The (112) surface of Ag2HgSiTe4 (I-42m) (ending in 2 Te over Te, from the bulk band edges) was studied in HSE06, where its EA equals 4.8 eV.
The (100) surface of YCu7O12 (No. 204) (terminated by 2 O over 2 O and 4 Cu, from the bulk band edges) was studied in HSE06, where its EA equals 5.3 eV.
The (10-14) surface of La2FeAlO6 (R-3) (ending in 2 O over La2FeAlO2, from the bulk band edges) was studied in HSE06, where its EA equals 3.2 eV.
The (10-12) surface of CuScS2 (P3m1) (ending in S over Sc, from the bulk band edges) was studied in HSE06, where its EA equals 3.6 eV.
Within HSE06, the (11-20) surface of Ba3Rh(CN)3 (No. 176) (terminated by N (out of BaN) over Ba, CN, Ba (out of BaN) and BaCN, from the bulk band edges) is found to have an EA of 1.1 eV.
The (001) surface of Sr3Al2O6 (No. 139) (terminated by O over Sr, from the bulk band edges) was studied in r²SCAN, where its EA equals 1.0 eV.
Within HSE06, the (101) surface of NbP2S8 (No. 118) (terminated by S (out of PS) over P, from the bulk band edges) is found to have an EA of 3.7 eV.
Within HSE06, the (011) surface of Ba3Al2N4 (No. 52) (terminated by half a layer of N over half a layer of Al, half a layer of N and Ba, from the bulk band edges) is found to have an EA of 0.0 eV.
Within r²SCAN, the (021) surface of AgZnPO4 (No. 14) (terminated by ZnO over AgO2, from the bulk band edges) is found to have an EA of 4.2 eV.
Within HSE06, the (001) surface of Sr3Pt2O6 (No. 15) (terminated by O over SrPt, from the bulk band edges) is found to have an EA of 1.4 eV.
The (001) surface of MnFe3O5 (No. 63) (terminated by MnO over O, from the bulk band edges) was studied in r2SCAN+U, where its EA equals 3.7 eV.
Within r²SCAN, the (001) surface of SrNb2O6 (P21/c) (ending in 2 O over Sr, from the bulk band edges) is found to have an EA of 3.3 eV.
Within r2SCAN+U, the (10-10) surface of LaCoSeO6 (P312) (ending in Co over 2 O, from the bulk band edges) is found to have an EA of 3.8 eV.
The (11-2) surface of BaMg2Si2O7 (No. 15) (terminated by Ba over BaO and 4 O, from the bulk band edges) was studied in r²SCAN, where its EA equals 0.9 eV.
Within HSE06, the (101) surface of SrZnAsF (No. 129) (terminated by As over ZnF, from the bulk band edges) is found to have an EA of 3.2 eV.
The (101) surface of AgGaTeS (No. 24) (terminated by Te over Ga, from the bulk band edges) was studied in HSE06, where its EA equals 4.2 eV.
The (112) surface of SrAgAsO4 (No. 63) (terminated by O over O, from the bulk band edges) was studied in HSE06, where its EA equals 3.1 eV.
Within r²SCAN, the (121) surface of Mg2SiSe4 (Pnma) (ending in Se over 2 Se, from the bulk band edges) is found to have an EA of 3.7 eV.
Within HSE06, the (010) surface of CuMgVO4 (No. 63) (terminated by 2 O over Cu, from the bulk band edges) is found to have an EA of 4.1 eV.
The (010) surface of La3InS6 (No. 18) (terminated by half a layer of In over S, from the bulk band edges) was studied in r²SCAN, where its EA equals 4.9 eV.
The (110) surface of Zn4P6N12Te (No. 217) (terminated by half a layer of P over 2 N, from the bulk band edges) was studied in r²SCAN, where its EA equals 2.2 eV.
Within HSE06, the (10-12) surface of MoN2 (No. 187) (terminated by N over MoN, from the bulk band edges) is found to have an EA of 4.3 eV.
Within r²SCAN, the (0001) surface of SrAgAs (P63/mmc) (ending in half a plane of Sr over AgAs, from the bulk band edges) (remark: The ionisation energy lies outside the usual range, so it may be wrong) is found to have an EA of 1.2 eV.
Within HSE06, the (111) surface of Gd2CuO4 (No. 64) (terminated by O over 2 Cu, from the bulk band edges) is found to have an EA of 3.4 eV.